BaVF4 (Cmc21) by r2SCAN+U, an upper bound → potential well depth ΔE of the polar state 23.2 meV atom⁻¹, ferroelectric switching barrier 23.2 meV atom⁻¹